[GGA-PBE] Ce3HfO8 (P4/mmm), external pressure of 3 GPa (remark: doubtful): hole mass (harmonic mean over directions) = 1.487 m_e